Computed values

Calculations on ordered SnS1.5Se0.5 [#156] with PW91 yield a calculated bandgap of 0.58 eV.
With GGA-PBEsol, we obtain for Cs4PCl [#187] a calculated bandgap of 0.30 eV.
Calculations on GaInPAs [#160] ((0001)-plane biaxial strain: +1.5%) with PBE0@PBE (remark: doubtful: a single step from semilocal orbitals may not be sound here) yield a calculated bandgap of 0.73 eV.
Calculations on CrSr2N3 [#2] with WC yield a calculated bandgap of 0.67 eV.